| Crystal | Symmetry | Case | Functional | Result |
|---|---|---|---|---|
| rhombohedral Zn4Mg3O7 | R3m | R3m chemical order, 29% hetero-pairs | rigid-ion Morse (force field) | elastic stiffness constant C44 29.71 GPa; Poisson's ratio νH in the Hill approximation 0.385; longitudinal sound speed in the polycrystalline material 6.404 km s⁻¹; vt (polycrystal) 2.770 km s⁻¹; Debye temperature from elastic constants 408.7 K |
| delafossite CuInO2 | R-3m | - | PET-OMat-S (machine-learned potential) | elastic stiffness constant C44 25.08 GPa |